r2SCAN+rVV10 on rev-vdW-DF2 geometries run on pristine Cu(100), ordered monolayer of the phosphonic acid C12H11O3P (R-PO(OH)2 → RPO3H* + ½ H2, R = biphenyl-4-yl), Γ = 5.26 molecules nm⁻², 2/cell (remark: not checked against measurements; a proton has passed between the heads, so the equation gives their average form) finished: reaction energy per molecule relative to the uncoated surface and gas-phase molecules (negative = favorable) = -2.42 eV
r2SCAN+rVV10 on rev-vdW-DF2 geometries run on bare W(110), ordered monolayer of the phosphonic acid C12H27O3P (R-PO(OH)2 → RPO3H* + ½ H2, R = dodecyl), 4.72 molecules per nm², 1 per cell (remark: not checked against measurements) finished: reaction energy per molecule relative to the uncoated surface and gas-phase molecules (negative = favorable) = -4.05 eV, bare-surface work function Φ0 = 5.02 eV
r2SCAN+rVV10 on rev-vdW-DF2 geometries run on pristine Mo(110), ordered monolayer of the carboxylic acid C13H26O2 (R-COOH → RCOO* + ½ H2, R = dodecyl), Γ = 4.09 molecules nm⁻², 2/cell (remark: not checked against measurements; a carboxylate has bent over, and binds through its carbon too) finished: reaction energy per molecule relative to the uncoated surface and gas-phase molecules (negative = favorable) = -3.41 eV